When LiBiMgF$_6$ (space group P$\bar{3}$1c) is calculated with DFT-r2SCAN, the electrons per atom (filled shells, Bi 6s) is 1.9, the band centre from the valence band top (filled shells, Bi 6s) is -7.01 eV, the electrons per atom (filled shells, Bi 6p) is 0.9, the band centre from the valence band top (filled shells, Bi 6p) is -4.04 eV, the electrons per atom (filled shells, F 2p) is 5.7 and the band centre from the valence band top (filled shells, F 2p) is -2.69 eV.

When LiBaUSe$_3$ (space group P2$_1$/m) is calculated with r2SCAN+rVV10, the field gradient Vzz (Li) is 0.04 ×10²¹ V/m², the field gradient's asymmetry (Li) is 0.24, the quadrupole coupling size (Li) is 0.042 MHz, the highest NQR line (Li) is 0.021 MHz, the field gradient Vzz (Ba) is 2.36 ×10²¹ V/m² and the field gradient's asymmetry (Ba) is 0.54.

When spinel Lu$_2$MgSe$_4$ is calculated with r2SCAN+rVV10, the mean Bader charge (Lu) is 1.93 e, the mean Bader charge (Mg) is 1.66 e and the mean Bader charge (Se) is -1.38 e.

We ran r2SCAN+U shifted to the HSE06 gap on Na$_2$Mn$_2$Si$_2$O$_7$ (space group P2$_1$/c) and found that its refractive index at long wavelengths is 1.63, its electronic permittivity is 2.66, its refractive index at 589 nm is 1.65, its birefringence at long wavelengths is 0.006, its birefringence at 589 nm is 0.007 and its Abbe number is 50.

When Ca$_3$Zn$_{11}$ (space group Immm) is calculated with DFT-r2SCAN, the volume is 18.1 Å³ per atom.

We ran DFT-r2SCAN on Cr$_2$FeC (space group Pnma) and found that its field gradient Vzz (Cr) is 2.34 ×10²¹ V/m², its field gradient's asymmetry (Cr) is 0.78, its quadrupole coupling size (Cr) is 8.49 MHz, its highest NQR line (Cr) is 4.66 MHz, its field gradient Vzz (Fe) is -4.50 ×10²¹ V/m² and its field gradient's asymmetry (Fe) is 0.35.

We ran DFT-r2SCAN on AgZn$_3$Al$_4$ (space group C2/m) and found that its absorption of a small sphere in water (400 to 700 nm) is 4.3 μm²/μm³ and its absorption of a small sphere in water (700 to 1350 nm) is 1.3 μm²/μm³.

When Cs$_3$Ce$_3$ThTe$_8$ (space group R$\bar{3}$m) is calculated with r2SCAN+rVV10, the nearest neighbours (Th–Te) is 3.15 Å, the nearest neighbours (Ce–Te) is 3.20 Å and the nearest neighbours (Cs–Te) is 3.82 Å.

We ran r2SCAN+rVV10 on Cu$_2$HgGeTe$_3$S (space group Cm) and found that its states at the Fermi level is 0.016 per eV per atom.

When LaV(PO4)2 (space group C2) is calculated with r2SCAN+U, the elastic constant (C44) is 63.1 GPa, the elastic constant (C55) is 49.7 GPa, the elastic constant (C66) is 43.7 GPa, the elastic constant (C15) is -17.4 GPa, the elastic constant (C25) is -16.6 GPa and the elastic constant (C35) is -5.0 GPa.

We ran DFT-r2SCAN on weberite-type Gd$_3$NbO$_7$ (space group Cmcm) and found that its field gradient Vzz (Nb) is 12.4 ×10²¹ V/m², its field gradient's asymmetry (Nb) is 0.43, its quadrupole coupling size (Nb) is 96.3 MHz and its highest NQR line (Nb) is 15.8 MHz.

When Rb2VCl6 (space group Immm) is calculated with r2SCAN+U+rVV10, the Curie temperature is 1.9 K, the mean field temperature is 2.6 K, the Curie Weiss temperature is 2.6 K, the magnon bandwidth is 3.3 meV, the spin wave stiffness is 8.7 meV Å² and the exchange stiffness is 0.02 pJ/m.

When BaAsS2 (space group C2) is calculated with r2SCAN + spin-orbit coupling, the valence spin splitting is 3 meV, the valence spin splitting coefficient α is 0.06 eV Å, the conduction spin splitting is 0.00 meV and the conduction spin splitting coefficient α is 0.15 eV Å.

We ran r2SCAN+rVV10 on Rb5AuBi2 (space group R-3m) and found that its electrons per atom (filled shells, Rb 4p) is 6.0, its band centre from the valence band top (filled shells, Rb 4p) is -12.44 eV, its electrons per atom (filled shells, Au 5d) is 9.8, its band centre from the valence band top (filled shells, Au 5d) is -3.63 eV, its electrons per atom (filled shells, Bi 6s) is 1.8 and its band centre from the valence band top (filled shells, Bi 6s) is -9.65 eV.

We ran DFT-r2SCAN on (NH4)2AlB5O10·4H2O (space group C2221) and found that its quadrupole coupling size (Al) is 3.04 MHz and its highest NQR line (Al) is 0.808 MHz.

We ran DFT-r2SCAN on TiNiP (space group P$\bar{6}$2m) and found that its plasma frequency is 2.60 eV, its rms Fermi velocity is 2.42 ×10⁵ m/s, its resistivity times mean free path is 18.5 ×10⁻¹⁶ Ω m², its lowest plasma frequency is 2.08 eV, its highest plasma frequency is 3.41 eV and its resistivity times mean free path along best axis is 11.1 ×10⁻¹⁶ Ω m².

When BaLa$_2$Pt$_9$ (space group R$\bar{3}$m) is calculated with DFT-r2SCAN, the absorption of a small sphere in water (400 to 700 nm) is 14 μm²/μm³ and the absorption of a small sphere in water (700 to 1350 nm) is 4.5 μm²/μm³.

We ran DFT-r2SCAN on CaPt2In7 (space group I4/mmm) and found that its elastic constant (C11) is 127 GPa, its elastic constant (C12) is 37.9 GPa, its elastic constant (C13) is 51.9 GPa, its elastic constant (C33) is 112 GPa, its elastic constant (C44) is 31.0 GPa and its elastic constant (C66) is 31.3 GPa.

When C$_3$H$_3$F$_3$NNaO$_3$S (space group Pnma) is calculated with r2SCAN+rVV10, the theoretical least direct gap is 6.59 eV.

We ran r2SCAN+rVV10 shifted to the HSE06 gap on RbNa3Ag2Sb2 (space group Pm) and found that its theoretical onset above band gap is 0.40 eV, its onset of direct absorption at 10 per μm is 1.70 eV, its direct absorption at 589 nm is 25 per μm and its efficiency of an ideal solar cell 0.5 μm thick by direct absorption is 21.1 %.

We ran DFT-r2SCAN on LaAg$_3$Al$_2$ (space group Cmcm) and found that its colour CIELAB (L*) is 78, its colour CIELAB (a*) is 2, its colour CIELAB (b*) is 3 and its colour CIELAB (C*) is 4.

We ran r2SCAN+rVV10 on K2IF (space group P4/nmm) and found that its distance to the next valence band is 0.00 eV.

We ran DFT-r2SCAN on CaYRu$_2$Si$_2$ (space group P4mm) and found that its mean Bader charge (Ca) is 1.34 e, its mean Bader charge (Y) is 1.62 e, its mean Bader charge (Ru) is -1.10 e and its mean Bader charge (Si) is -0.38 e.

We ran DFT-r2SCAN on Sr$_5$(BO$_3$)$_3$Cl (space group C222$_1$) and found that its hole mass (along c) is 2.0 m_e and its hole mass (along a) is 2.9 m_e.

We ran DFT-r2SCAN on Y4PdPt3 (space group Pmm2) and found that its states at the Fermi level is 0.67 per eV per atom.

When CaAgIn$_6$ (space group Cmmm) is calculated with DFT-r2SCAN, the reflectance (450 nm) is 83 %, the reflectance (550 nm) is 84 %, the reflectance (633 nm) is 84 % and the reflectance (650 nm) is 84 %.

When La$_5$InS$_4$ (space group I4/m) is calculated with r2SCAN+rVV10, the electrons per atom (filled shells, La 5d) is 2.1, the electrons per atom (filled shells, La 4f) is 0.2, the band centre from the Fermi level (filled shells, La 4f) is -2.31 eV, the electrons per atom (filled shells, In 5s) is 1.1, the band centre from the Fermi level (filled shells, In 5s) is -5.16 eV and the electrons per atom (filled shells, In 5p) is 2.1.

When Y5Si2Sb (space group I4/mcm) is calculated with DFT-r2SCAN (remark: metallic, and in good metals electrons carry most of the heat), the bulk over shear modulus is 1.77, the longitudinal sound speed is 4.69 km/s, the transverse sound speed is 2.66 km/s, the mean sound speed is 2.96 km/s, the Debye temperature is 298 K and the minimum lattice thermal conductivity is 0.64 W/(m K).

When K$_3$MnN$_3$ (space group C2/m) is calculated with DFT-r2SCAN, the electron mass (at 15° from [101]) is 2.1 m_e, the electron mass (at 8° from [10−1]) is 3.1 m_e and the electron mass (along b) is 7.0 m_e.

When Ta$_2$RhSe$_6$ (space group C2/m) is calculated with r2SCAN+rVV10, the mean Bader basin volume (Rh) is 15.1 Å³, the mean Bader basin volume (Ta) is 13.2 Å³ and the mean Bader basin volume (Se) is 26.6 Å³.

We ran r2SCAN+rVV10 on ThS3 (space group P21/m) and found that its electron mass (at 3° from a) is 0.33 m_e, its electron mass (along b) is 5.2 m_e and its electron mass (at 3° from the normal to the ab plane) is 6.7 m_e.

We ran DFT-HSE06 on RbBiP$_2$S$_6$ (space group P2$_1$) and found that its theoretical least direct gap is 3.21 eV, its theoretical band gap with spin-orbit coupling is 2.40 eV and its theoretical least direct gap with spin-orbit coupling is 2.52 eV.